{"formula": "V2W", "sg": "C2/m", "xc": "DFT-PBEsol", "average V-site bond length (first coordination sphere) [Å]": 2.777}